Computed values

We ran r2SCAN on the recoil ejection of Cl from the surface of hydrogen-terminated silicon (110) surface (one H per topmost atom) after uptake of 0.8 HCl per square nanometer (1.25 nm² slab at 0 K, Cl launched along the outward normal from 0.85 Å below the top atom, 1 bond to substrate Si) (remark: this method missed its lab check on differences between elements' cohesive energies) and found that its ΔE for removal of neutral Cl to infinity (all atoms frozen) is 4.13 eV.
We ran RPBE on r2SCAN geometries on the recoil ejection of Cl from the surface of bare buckled-dimer Ge(100)-p(2×2) + Cl (1.6 nm⁻²) (topmost Cl, bonded to 1 surface Ge atom, initial velocity along the outward normal, 1.28 nm² supercell, T = 0 K) (remark: the same calculation in r2SCAN missed its lab check on differences between elements' cohesive energies) and found that its ΔE for removal of neutral Cl to infinity (all atoms frozen) is 3.38 eV.
When the recoil ejection of HfCl from the surface of reconstruction of clean monoclinic HfO<sub>2</sub>(001) in which 2 Cl were then put in place of O at 2.8 per nm² (outward-normal kick to the whole HfCl group, 3 Hf-O and 1 Hf-Cl bonds to the surface, Hf 2.27 Å below the highest atom, 1.06 nm² cell, 0 K) is calculated with r2SCAN (remark: not checked against measurements), the ΔE for removal of neutral HfCl to infinity (all atoms frozen) is 18.41 eV.
When the recoil ejection of MoH from the surface of pristine Mo(110) after an uptake of 1.2 H atoms nm⁻² (kick along the outward normal to the group MoH as a whole with ligands that it shared with its neighbours, which has 10 Mo-Mo and 2 H-Mo bonds to the surface and whose Mo lies 1.11 Å below the highest atom, 0.84 nm² cell at 0 K) is calculated with r2SCAN (remark: this method missed its lab check on differences between elements' cohesive energies), the ΔE for removal of neutral MoH to infinity (all atoms frozen) is 8.49 eV.